Simulation summary

* W3Mo3Al2C4 in P-3m1, #164: DFT-PBEsol lowest optical phonon frequency at Γ (imaginary shown as negative) 42.69 1/cm
* Al3W2Mo in P2/m, #10: PET-OMat-S (machine-learned potential) arithmetic mean of the Voigt and Reuss shear moduli 67.72 GPa, Young's modulus E in the Hill approximation 178.4 GPa, ν (Hill average) 0.317, speed of sound (longitudinal, polycrystalline) 5.152 km/s, speed of sound (shear waves, polycrystal) 2.665 km/s, θ_D from elastic constants 353.9 K